DFT results

When Ca2Rh in Fm-3m, #225 is calculated with SCAN, the density of states within about 0.2 eV of the Fermi level is 0.776 states/eV per atom and the mean Fermi velocity is 4.029 10⁵ m/s.